gas-phase electron-impact dissociative ionization e + AlHBr2 → AlHBr⁺ + Br + 2e; B2GP-PLYP-D3(BJ)//ωB97X-D3(BJ) (remark: not checked against measurements); minimum energy thermochemically required for the reaction at 0 K: 11.56 eV
the gas-phase dissociative ionization e⁻ + Ru(C2H4)(CO)2 → Ru(CO)2 + C2H4⁺ + 2 e⁻; PBE0-D3(BJ)//ωB97X-D3(BJ) (remark: not checked against measurements); minimum energy thermochemically required for the reaction at 0 K: 11.87 eV
Br atom elimination from SbOBr3 upon gas-phase electron capture to leave the SbOBr2⁻ anion; r²SCAN-D4//ωB97X-D3(BJ) (remark: not checked against measurements); minimum energy thermochemically required for the reaction at 0 K: -1.85 eV
gas-phase DEA channel AlCl2(NSi2H6) + e⁻ → AlCl2⁻ + NSi2H6; B2GP-PLYP-D3(BJ)//ωB97X-D3(BJ) (remark: not checked against measurements); minimum energy thermochemically required for the reaction at 0 K: 2.62 eV
gas-phase dissociative ionization e⁻ + AlF3(SMe2) → AlF3 + Me2S⁺ + 2 e⁻; ωB97M-V//ωB97X-D3(BJ) (remark: not checked against measurements); minimum energy thermochemically required for the reaction at 0 K: 9.84 eV
loss of Cl⁻ from OsOCl4 on gas-phase electron attachment to leave neutral OsOCl3; PBE0-D3(BJ)//ωB97X-D3(BJ) (remark: not checked against measurements); minimum energy thermochemically required for the reaction at 0 K: -1.18 eV
gas-phase dissociative electron attachment e⁻ + GeMe3(acac) → GeMe3 + acac⁻, acac: acetylacetonato; PBE0-D3(BJ)//ωB97X-D3(BJ) (remark: not checked against measurements); minimum energy thermochemically required for the reaction at 0 K: 0.52 eV
the gas-phase ion-pair formation e⁻ + ZrF2(NMe2)2 → ZrF2(NMe2)⁺ + NMe2⁻ + e⁻; B2GP-PLYP-D3(BJ)//ωB97X-D3(BJ) (remark: not checked against measurements); minimum energy thermochemically required for the reaction at 0 K: 10.03 eV
the gas-phase dissociative electron attachment e⁻ + GeMe2F2 → GeMeF2⁻ + CH3; ωB97M-V//ωB97X-D3(BJ) (remark: not checked against measurements); minimum energy thermochemically required for the reaction at 0 K: 0.96 eV
gas-phase electron-impact dissociative ionization e + GeHI3 → GeHI2⁺ + I + 2e; r²SCAN-D4//ωB97X-D3(BJ) (remark: not checked against measurements); minimum energy thermochemically required for the reaction at 0 K: 10.11 eV
dissociative electron attachment to gas-phase ZrCl(NH2)2 forming NH2⁻ and ZrCl(NH2); r²SCAN-D4//ωB97X-D3(BJ) (remark: not checked against measurements; a ground state's spin is unsure); minimum energy thermochemically required for the reaction at 0 K: 3.88 eV
the gas-phase dissociative ionization e⁻ + SiMe(OMe)2 → Si(OMe)2⁺ + CH3 + 2 e⁻; CCSD(T)//ωB97X-D3(BJ) (remark: not checked against measurements); minimum energy thermochemically required for the reaction at 0 K: 10.25 eV
H atom elimination from HfH2 upon gas-phase electron capture to leave the HfH⁻ anion; CCSD(T)//ωB97X-D3(BJ) (remark: not checked against measurements); minimum energy thermochemically required for the reaction at 0 K: 2.53 eV
the gas-phase dissociative ionization e⁻ + HfH3Cl → HfH3⁺ + Cl + 2 e⁻; B2GP-PLYP-D3(BJ)//ωB97X-D3(BJ) (remark: not checked against measurements); minimum energy thermochemically required for the reaction at 0 K: 12.95 eV
gas-phase dissociative ionization e⁻ + Mo(NtBu)2Me → Mo(NtBu)Me + NtBu⁺ (rearranged) + 2 e⁻; ωB97M-V//ωB97X-D3(BJ) (remark: not checked against measurements; the double hybrid and the other functionals disagree); minimum energy thermochemically required for the reaction at 0 K: 10.65 eV
electron-impact fragmentation of Mo(O)HCl gas into a rearranged MoHCl⁺ cation and the atomic anion O⁻; PBE0-D3(BJ)//ωB97X-D3(BJ) (remark: not checked against measurements); minimum energy thermochemically required for the reaction at 0 K: 13.14 eV
the gas-phase dissociative electron attachment e⁻ + HfCp(NMe2)2 → HfCp(NMe2) + NMe2⁻; r²SCAN-D4//ωB97X-D3(BJ) (remark: not checked against measurements); minimum energy thermochemically required for the reaction at 0 K: 3.51 eV
gas-phase electron-impact dissociative ionization e + CoO(OH)2 → Co(OH)2⁺ + O + 2e; ωB97M-V//ωB97X-D3(BJ) (remark: not checked against measurements; unsure, as CCSD(T) disagrees); minimum energy thermochemically required for the reaction at 0 K: 11.42 eV
gas-phase dissociative ionization e⁻ + 1,4-C6H4F2 → C6H3F2 (SMILES Fc1[c]cc(F)cc1) + H⁺ + 2 e⁻, parent molecule: 1,4-difluorobenzene; ωB97M-V//ωB97X-D3(BJ); minimum energy thermochemically required for the reaction at 0 K: 18.41 eV
gas-phase dissociative electron attachment e⁻ + MgCl(NMe2) → Mg(NMe2)⁻ + Cl; r²SCAN-D4//ωB97X-D3(BJ) (remark: not checked against measurements); minimum energy thermochemically required for the reaction at 0 K: 3.67 eV
gas-phase electron-impact dissociative ionization e + SiCl3(NSi2H6) → SiCl2(NSi2H6)⁺ + Cl + 2e; ωB97M-V//ωB97X-D3(BJ) (remark: not checked against measurements); minimum energy thermochemically required for the reaction at 0 K: 11.64 eV
gas-phase dissociative electron attachment e⁻ + IrCp(PF3) → Ir(PF3) + Cp⁻; r²SCAN-D4//ωB97X-D3(BJ) (remark: not checked against measurements; a ground state's spin is unsure); minimum energy thermochemically required for the reaction at 0 K: 1.60 eV
the gas-phase dissociative ionization e⁻ + Mg(NCO)2 → Mg(NCO) + NCO⁺ + 2 e⁻; ωB97M-V//ωB97X-D3(BJ) (remark: not checked against measurements); minimum energy thermochemically required for the reaction at 0 K: 16.46 eV
gas-phase dissociative electron attachment e⁻ + SiMeCl3 → SiCl3⁻ + CH3; r²SCAN-D4//ωB97X-D3(BJ) (remark: not checked against measurements); minimum energy thermochemically required for the reaction at 0 K: 0.98 eV
gas-phase dissociative electron attachment e⁻ + APTES → CH3CH2OSi(CH2CH2)(OCH2CH3)2⁻ (rearranged) + CH2NH2, parent molecule: (3-aminopropyl)triethoxysilane; ωB97M-V//ωB97X-D3(BJ) (remark: not checked against measurements); minimum energy thermochemically required for the reaction at 0 K: 2.72 eV
the gas-phase dissociative ionization e⁻ + Mo(CO)2(NO) → Mo(CO)2⁺ + NO + 2 e⁻; r²SCAN-D4//ωB97X-D3(BJ) (remark: not checked against measurements); minimum energy thermochemically required for the reaction at 0 K: 10.50 eV
Br⁺ fragment ion production via e⁻ + TeOBr → TeO + Br⁺ + 2e⁻ in the gas phase; r²SCAN-D4//ωB97X-D3(BJ) (remark: not checked against measurements); minimum energy thermochemically required for the reaction at 0 K: 13.98 eV
the gas-phase dissociative electron attachment e⁻ + SnMe3(Me-amd) → SnMe2(Me-amd) + CH3⁻, Me-amd: N,N'-dimethylacetamidinato; B2GP-PLYP-D3(BJ)//ωB97X-D3(BJ) (remark: not checked against measurements); minimum energy thermochemically required for the reaction at 0 K: 2.88 eV
gas-phase dissociative electron attachment e⁻ + V(iPr)Cl3 → V(iPr)Cl2 + Cl⁻; PBE0-D3(BJ)//ωB97X-D3(BJ) (remark: not checked against measurements); minimum energy thermochemically required for the reaction at 0 K: -0.13 eV
I atom elimination from AsH2I upon gas-phase electron capture to leave the AsH2⁻ anion; r²SCAN-D4//ωB97X-D3(BJ) (remark: not checked against measurements); minimum energy thermochemically required for the reaction at 0 K: 0.88 eV
free-electron attachment to vapor-phase NClBr2 releasing one chlorine atom and leaving NBr2⁻ as a loosely bound adduct of its fragments; CCSD(T)//ωB97X-D3(BJ) (remark: not checked against measurements); minimum energy thermochemically required for the reaction at 0 K: -0.72 eV
gas-phase dissociative electron attachment e⁻ + SnMe2Cl2 → SnMe2Cl + Cl⁻; PBE0-D3(BJ)//ωB97X-D3(BJ) (remark: not checked against measurements); minimum energy thermochemically required for the reaction at 0 K: 0.48 eV